DFT results

r2SCAN+rVV10 run on Sr2CrNbO6 in C2/m, +3% uniaxial strain along [010] (remark: not the ground state) finished: largest atomic spin magnetic moment = 2.485 Bohr magnetons
DSH run on monoclinic BaO3Pb in No. 12, constrained to the SrPbO3 lattice finished: theoretical energy gap = 3.3 eV